First-principles data

formula; symmetry; case; method; work function [eV]
Ta2BP; R-3m; (11-20) surface, 10.0 Å film; r2SCAN+rVV10; 4.51